Simulation summary

Crystal  Symmetry  Case  lab value  Functional  Result
D022 TiAl3  I4/mmm  -  a = 3.84, c = 8.596 Å (tI8)  PBEsol  unit-cell parameter a 3.813 Å; cell parameter along the c axis 8.566 Å
Hf3Zr3AuSb2  P-62m, no. 189  -  -  r²SCAN  unit-cell parameter a 7.746 Å; cell parameter along the c axis 3.786 Å; volumetric mass density 10.55 g/cm3; average nearest-neighbor distance 2.869 Å; shortest interatomic distance d_min 2.717 Å
Pb2Sn2SeTe3  Cm, no. 8  -  -  PBEsol  unit-cell parameter a 7.696 Å; lattice parameter b 4.440 Å; cell parameter along the c axis 14.73 Å; volumetric mass density 7.461 g/cm3; average nearest-neighbor distance 3.087 Å; mean interatomic distance between tellurium and its 6 nearest neighbouring atoms 3.176 Å
TiMoS2Se2  P3m1  P substituting for S (next to 3 Ti), 1 in 8  -  r²SCAN+D3(BJ)  unit-cell parameter a 3.331 Å; cell parameter along the c axis 12.28 Å; mean distance between the dopant and its 3 nearest neighbours 2.392 Å; ΔV_atom/V_atom -0.772 %